| Formula | Case | Functional | Remark | Result |
|---|---|---|---|---|
| the reaction CHCCCHO* → CCCHO* + CH* on Mo(110) | - | r2SCAN+rVV10//rev-vdW-DF2 | not checked against measurements | reaction energy at infinite separation of the adsorbed species -0.51 eV |
| CH<sub>2</sub>NH* dissociation to CH<sub>2</sub>N* and H* on Mo/Si-terminated t-MoSi<sub>2</sub>(110) | - | RPBE//rev-vdW-DF2 | not checked against measurements | reaction energy at infinite separation of the adsorbed species -0.03 eV |
| H-covered In<sub>0.5</sub>Ga<sub>0.5</sub>P(001)-2×2 | reaction H(g) + H* → H2(g) (abstraction by a radical) at a surface P atom, dimers with one H each, 1.28 nm² simulation cell | rev-vdW-DF2//r2SCAN+rVV10 | not checked against measurements; one random arrangement of the alloy | reaction energy from separated reactants to separated products -1.49 eV |
| cleavage of chlorine from surface-bound WO<sub>2</sub>Cl, with WO<sub>2</sub> and Cl both staying adsorbed, on tetragonal WSi<sub>2</sub>(112) terminated by silicon | - | optB88-vdW//rev-vdW-DF2 | this method puts whole depositions too far uphill; the surface itself rearranges | reaction energy at infinite separation of the adsorbed species -0.08 eV |
| bare Ru(0001) | reaction Ru(tmm)(CO)3 → Ru(tmm)(CO)2* + CO* (Ru(tmm)(CO)3 = tricarbonyl(trimethylenemethane)ruthenium) at a full inhibitor layer of methanethiol (bound by MeSH → CH3S* + ½ H2; 6.3 per nm²), 1.57 nm² cell | r2SCAN+rVV10 | not checked against measurements; a spectator ligand has slipped on or left its metal; the inhibitors move aside, over an unknown barrier | reaction energy before product desorption, relative to the separated reactants -0.13 eV |
| reaction Al(N(CH3)2)2(Cp)* → Al(N(CH3)2)(Cp)* + N(CH3)2* on Al-terminated RuAl(100) | - | optB88-vdW//rev-vdW-DF2 | this method puts whole depositions too far uphill | reaction energy at infinite separation of the adsorbed species 0.57 eV |
| Si(111) with one H bonded to every outermost Si atom | etch step (*Si)3SiH + F2(g) → (*Si)3SiF + HF(g) (F2 replacing H), surface unit cell of 1.15 nm² | ωB97M-V//r2SCAN+rVV10 with a CCSD(T) cluster correction | not checked against measurements | reaction energy from the separated reactants to the separated products -6.75 eV; final-state energy before desorption, relative to the separated reactants -6.86 eV; desorption energy (E<sub>des</sub>) of the gas-phase product 0.11 eV |
| Ir(CH<sub>2</sub>CHCH<sub>2</sub>)<sub>3</sub> + O → Ir(CH<sub>2</sub>CHCH<sub>2</sub>)<sub>2</sub> + CH<sub>2</sub>CH(CH<sub>2</sub>)O reaction with all species adsorbed on Ir(111) | - | RPBE//rev-vdW-DF2 | this method puts whole depositions too far uphill | reaction energy at infinite separation of the adsorbed species -1.86 eV |
| CH<sub>3</sub>CHCO + O → CH<sub>2</sub>CHCO + OH reaction with all species adsorbed on Co(0001) | - | optB88-vdW//rev-vdW-DF2 | not checked against measurements | reaction energy at infinite separation of the adsorbed species 0.06 eV |
| reaction Rh(MeCp)(chd)* → Rh(cyclo[CH2CHCHCHCHCH])(MeCp)* + H* on Rh(111) | chd: 1,3-cyclohexadiene | rev-vdW-DF2 | this method puts whole depositions too far uphill | reaction energy at infinite separation of the adsorbed species -2.38 eV |
| CCCC* → 2 C2* on Ni/Si-terminated NiSi(111) | - | rev-vdW-DF2 | not checked against measurements | reaction energy at infinite separation of the adsorbed species -0.16 eV |
| amorphous SiO<sub>2</sub> surface bearing 4.1 OH groups per nm² | reaction [C2H3O2]* + MoO2Br2 → Br* + [C2H3O2]MoO2Br at a full inhibitor layer of acetic acid (bound by AcOH + OH* → C2H3O2* + H2O; 3.4 per nm²), 1.45 nm² surface unit cell | ωB97M-V//r2SCAN+rVV10 | not checked against measurements; one patch of a glass that a learned potential made; the slab has a lower form | reaction energy from the separated reactants to the separated products 0.79 eV |
| Mo(NH)Cl(ad) → MoNCl(ad) + H(ad) on β-Mo<sub>2</sub>N(001) (Mo/N-terminated) | - | r2SCAN+rVV10//rev-vdW-DF2 | this method puts whole depositions too far uphill | reaction energy at infinite separation of the adsorbed species 0.04 eV |
| elementary step Ta(NH)F<sub>2</sub>(ad) → TaF<sub>2</sub>(ad) + NH(ad) on ε-TaN(10-11) terminated by N atoms | - | rev-vdW-DF2 | this method puts whole depositions too far uphill | reaction energy at infinite separation of the adsorbed species 0.18 eV |
| amorphous MoO3 with 4.1 OH per nm² (a model of molybdenum's native oxide) | reaction C3H9OSi* + H* → C3H10OSi at a full inhibitor layer of (dimethylamino)trimethylsilane (bound by SiMe3(NMe2) + H* → SiC3H9* + C2H7N; 2.7 per nm²), 1.46 nm² cell | rev-vdW-DF2//r2SCAN+rVV10 | r2SCAN+rVV10 missed its lab check on layers' densities and losses; one patch of a glass that a learned potential made | ΔE<sub>rxn</sub> (adsorbed products) 0.47 eV; reaction energy including product desorption 0.92 eV; product desorption energy 0.45 eV |
| I atom transfer from adsorbed Al(C<sub>2</sub>H<sub>5</sub>)I<sub>2</sub> to the Al-terminated Al<sub>3</sub>Ti(110) surface, leaving Al(C<sub>2</sub>H<sub>5</sub>)I* | - | optB88-vdW//rev-vdW-DF2 | this method puts whole depositions too far uphill | reaction energy at infinite separation of the adsorbed species 0.04 eV |